Calculated properties

When the Ga(In)–Ga(In) center in bixbyite In2O3 (charge +1, spin 1/2, on the In site with 6 O at a mean 2.18 Å and the In site with 6 O at a mean 2.19 Å, about C1 symmetry, nucleus: In with 6 O at 2.09 to 2.32 Å, 4.85 Å from the atom with the most spin) is calculated with PBEsol on HSE06 geometries (remark: the isotropic part lacks core polarization), the isotropic part of the ¹¹⁵In hyperfine interaction is -40.4 MHz and the anisotropic ¹¹⁵In hyperfine interaction constant b (A∥ = a + 2b) is 1.56 MHz.